formula, symmetry, system, method, remark, result
WSSe, -, "sheet, +1.6% biaxial strain in its plane", DFT (r2SCAN), doubtful, valence band maximum below the vacuum level 5.86 eV
Ru2Rh, #15, uniaxial strain ε = +1.2% along [001], PW91, -, DOS near EF (about ±0.2 eV) 0.895 states/eV per atom
MnPtAgGa, #216, -, DFT (PBEsol), -, E_form -0.19 eV atom⁻¹
TiTaSiGe, #25, uniaxial strain ε = -2% along [010], DFT (r2SCAN), -, DOS near EF (about ±0.2 eV) 0.440 states/eV per atom; E_strain 1.920 meV per atom; tension-positive uniaxial stress -2.243 GPa